crystal; symmetry; case; functional; remark; result
tetragonal CoNi2Cu (110); P4/mmm; t_film = 3.5 Å; PBEsol+SOC; -; γ_surf 2.47 J m⁻²
tetragonal Ti5Ga3 (101); I4/mcm; t_film = 6.6 Å; r²SCAN; -; work function Φ 3.90 eV
rhombohedral Mg2VIn3S8; R-3m; neutral Mg_i center, calculated in a cell of 28 atoms; r²SCAN; -; maximum atomic displacement in the host lattice 1.821 Å
Y2Se3; C2/m; neutral Se vacancy (site 2 of 2), 30-atom cell; GGA-PBEsol; doubtful: the moment doesn't fit the electron count, so bands are partly filled on this k-mesh; "calculated largest eigenvalue gap in the neighborhood of the Fermi level 0.928 eV; calculated HOMO-LUMO energy gap ΔEHL 0.000 eV"
cubic TaRuCoGa; F-43m; -; GGA-PBEsol; -; bulk modulus B 239 GPa
Zr3As2; Pnma; (100) surface, 10.5 Å film; TASK; -; calculated band gap Eg 0.00 eV
V2Mo3Cr4; P-3m1; -; r²SCAN; -; mean atomic volume 13.2 A^3/atom
CsTeSe3; P21/c; (001) surface, 13.1 Å film; r2SCAN+D3(BJ); -; γ_surf 0.26 J m⁻²
hexagonal Ti4InC2P (11-20); P-6m2; t_film = 7.8 Å; r2SCAN+SOC; -; density of states within about 0.2 eV of the Fermi energy 0.519 states/eV per atom
cubic ZrB12 (001); Fm-3m; t_film = 3.7 Å; optB88-vdW; -; work function Φ 6.10 eV
Ca4Pt2Pd; -; (0001) slab, ca. 8 Å thick, in the ordered crystal's own setting, outermost Ca sites occupied by Mg; mBEEF; -; work function Φ 3.69 eV
Fe-langasite Ba3Fe3Si2TaO14; -; neutral V_Fe center, calculated in a cell of 46 atoms; GGA-PBEsol; not the ground state; "net spin magnetisation per cell 22 Bohr magnetons; maximum local spin moment 3.675 Bohr magnetons"
monoclinic CaY2ZrP4; P2/m; Ti_Zr center, on 1 of 4 sublattice sites; GGA-PBEsol; -; substitutional energy 1.20 eV
monoclinic ZrICl; C2/m; free-standing 2D crystal, 2 layers thick; LDA; -; valence band maximum below the vacuum level 4.13 eV
CoAgCu4; P4mm; (110) surface, 7.3 Å film; r²SCAN; -; work function Φ 4.41 eV
CrWN2; Cm; Mn substituting for Cr, 1 in 8; PBEsol+DMFT; -; "largest long-lived d-shell local moment in the paramagnetic state 4.266 Bohr magnetons; maximum equal-time d-shell moment 4.364 Bohr magnetons"
TiPtS4; P-3m1; Cl substituting for S (next to 3 Ti), 1 in 16; r²SCAN; -; density of states within about 0.4 eV of the Fermi energy 0.314 states/eV per atom
tetragonal Ag2CdSnTe4; I-42m; I_Te center, on 1 of 16 sublattice sites; PET-OMat-S (machine-learned potential); -; substitutional energy -0.06 eV
tetragonal KAg2VO4 (100); I-42m; t_film = 11.6 Å; HSE; -; "mean nearest-neighbour (NN) spacing 1.989 Å; separation of the film's two opposite outermost atomic planes 10.52 Å; minimum distance between any two atoms 1.686 Å"
orthorhombic SnGe11; C222; neutral V_Ge center (site 5 of 5), 24-atom host supercell, Sn-rich regime; PET-OMAD-S (machine-learned potential); -; ΔEf 2.12 eV
tetragonal V8Ru; I4/mmm; Nb_V center (next to 2 Ru and 6 V), on 1 of 24 sublattice sites; HSE; doubtful: the cells may differ in a second way, such as a distortion that only some of them made, so their differences needn't come from the stated change; substitutional energy 0.15 eV
TaMoSe4; -; Sb_Se center (next to 3 Ta) in a sheet, on 1 of 24 sublattice sites; r²SCAN; -; substitutional energy 2.48 eV
LiTl2TiCl6; -; (10-10) slab, ca. 12 Å thick, in the ordered crystal's own setting, outermost Cl sites occupied by Br; HSE; doubtful; conduction band minimum below the vacuum level 3.35 eV
L12 AuAg3; Pm-3m; -; HSE; -; calculated band gap Eg 0.00 eV